Calculated properties

BiAu8Ag2 in #12 by r2SCAN → colour CIELAB (L*) 84, colour CIELAB (a*) 4, colour CIELAB (b*) 9, colour CIELAB (C*) 10
ZnNi3Sc3 in #63 by r2SCAN → colour CIELAB (L*) 77, colour CIELAB (a*) 1, colour CIELAB (b*) 1, colour CIELAB (C*) 1
Y2MgZn2 in Cmmm by r2SCAN → colour CIELAB (L*) 79, colour CIELAB (a*) 3, colour CIELAB (b*) 3, colour CIELAB (C*) 4
GaYLa2N in #123 by r2SCAN → colour CIELAB (L*) 78, colour CIELAB (a*) 0.00, colour CIELAB (b*) 6, colour CIELAB (C*) 6
La3Ni2Ru in P4/mmm by r2SCAN → colour CIELAB (L*) 79, colour CIELAB (a*) 0.00, colour CIELAB (b*) 2, colour CIELAB (C*) 2
Au3LaCa in #63 by r2SCAN → colour CIELAB (L*) 77, colour CIELAB (a*) 1, colour CIELAB (b*) 7, colour CIELAB (C*) 7
InIrNiHf in #216 by r2SCAN → colour CIELAB (L*) 69, colour CIELAB (a*) 7, colour CIELAB (b*) -6, colour CIELAB (C*) 9
InPd5Ca2Ge2 in #127 by r2SCAN → colour CIELAB (L*) 77, colour CIELAB (a*) 5, colour CIELAB (b*) 5, colour CIELAB (C*) 7
Ir3Th7 in #186 by r2SCAN → colour CIELAB (L*) 86, colour CIELAB (a*) -2, colour CIELAB (b*) 11, colour CIELAB (C*) 11
C14 CeOs2 in P63/mmc by r2SCAN → colour CIELAB (L*) 83, colour CIELAB (a*) -1, colour CIELAB (b*) 2, colour CIELAB (C*) 2
CrRh2Ge in #225 by r2SCAN → colour CIELAB (L*) 76, colour CIELAB (a*) -4, colour CIELAB (b*) 0.00, colour CIELAB (C*) 4
Sn5Ag2Ca5 in #12 by r2SCAN → colour CIELAB (L*) 75, colour CIELAB (a*) -1, colour CIELAB (b*) -4, colour CIELAB (C*) 4
Ga2Ru3V in #123 by r2SCAN → colour CIELAB (L*) 81, colour CIELAB (a*) 0.00, colour CIELAB (b*) 0.00, colour CIELAB (C*) 1
V4CrFe in P4/mmm by r2SCAN → colour CIELAB (L*) 80, colour CIELAB (a*) -1, colour CIELAB (b*) 1, colour CIELAB (C*) 1
Ga2Zn2Ag7 in #44 by r2SCAN → colour CIELAB (L*) 87, colour CIELAB (a*) 3, colour CIELAB (b*) 5, colour CIELAB (C*) 6
IrNdGe in #62 by r2SCAN → colour CIELAB (L*) 73, colour CIELAB (a*) 4, colour CIELAB (b*) -2, colour CIELAB (C*) 5
Y8Te4Se3S in #166 by r2SCAN+rVV10 → colour CIELAB (L*) 70, colour CIELAB (a*) 3, colour CIELAB (b*) 24, colour CIELAB (C*) 25
Al12AgY4 in #229 by r2SCAN → colour CIELAB (L*) 81, colour CIELAB (a*) 3, colour CIELAB (b*) -4, colour CIELAB (C*) 5
InMgYGe2 in #156 by r2SCAN → colour CIELAB (L*) 75, colour CIELAB (a*) 5, colour CIELAB (b*) -5, colour CIELAB (C*) 7
Zn2Cu3Ca2 in #12 by r2SCAN → colour CIELAB (L*) 84, colour CIELAB (a*) 1, colour CIELAB (b*) 14, colour CIELAB (C*) 14
AlZn2Sc3 in #65 by r2SCAN → colour CIELAB (L*) 78, colour CIELAB (a*) 1, colour CIELAB (b*) 5, colour CIELAB (C*) 5
Zn15Pt2Sr2 in #166 by r2SCAN → colour CIELAB (L*) 86, colour CIELAB (a*) 0.00, colour CIELAB (b*) 4, colour CIELAB (C*) 4
Sr2BiO4 in Pbam by r2SCAN → colour CIELAB (L*) 48, colour CIELAB (a*) -5, colour CIELAB (b*) -2, colour CIELAB (C*) 6
La2Cu2Zn3 in C2/m by r2SCAN → colour CIELAB (L*) 85, colour CIELAB (a*) -2, colour CIELAB (b*) 2, colour CIELAB (C*) 3